Calculated properties

Calculations on tantalum(IV) oxide (space group I4_1/amd, tetragonal) (at 6 GPa) with PET-OMAD-S (machine-learned potential) yield an enthalpy difference with respect to the rutile structure of 11.35 meV atom⁻¹.
Calculations on a free-standing 2D crystal of InGaSSe (+4.8% uniaxial strain in its plane, at right angles to a shortest lattice vector) with HSE06@PBE yield a computed Eg (direct) of 1.884 eV.